compound & space group & system & method & remark & result \\
\hline
Si & Fd-3m & ordered As-for-Si substitution (1 per 16 Si sites), charge-neutral Si15As cell with F-43m symmetry, under [111] uniaxial tensile stress, remaining stresses zero & r²SCAN & - & true tensile stress at 15% strain 17.2 GPa; true tensile stress at 17.5% strain 17.6 GPa; true tensile stress at 20% strain 17.5 GPa; true tensile stress at 22.5% strain 16.2 GPa \\
AlN & P6_3mc & ordered Ca-for-Al substitution (1 per 8 Al sites), wurtzite structure, neutral Al7CaN8 cell of symmetry Cm, in tension along [0001], other stresses relaxed & RPBE & the cell distorts with no load, and only one orientation of that was followed & true tensile stress at 1% strain 2.59 GPa; true tensile stress at 2.5% strain 6.53 GPa; true tensile stress at 5% strain 12.9 GPa; true tensile stress at 7.5% strain 18.8 GPa; true tensile stress at 8.8% strain 21.2 GPa; true tensile stress at 10% strain 23.3 GPa \\